DFT results

Task: estimate the rVV10 result for a Ti atom occupying a Pb lattice site in α-PbO in P4/nmm, No. 129 (1 in every 16 substituted).
Answer: substitutional energy -2.37 eV

Q: What does WC give for a C atom occupying an O lattice site in modified-fluorite RuO$_2$ (1 in every 16 substituted) (remark: doubtful: it includes the strain energy of another functional's geometry)?
A: The substitutional energy is 4.70 eV.

Task: estimate the MACE-MPA-0 (machine-learned potential) result for a Ge atom occupying a Bi lattice site in rhombohedral BiInRbH in R3m, No. 160 (1 in every 8 substituted).
Answer: substitutional energy 0.55 eV

Q: What does LDA give for Se substituting for Te (next to 3 Cu and 1 Sn) in Cu2SnTe3 in Cm (1 in 15) (remark: doubtful: it includes the strain energy of another functional's geometry)?
A: The substitutional energy is -0.32 eV.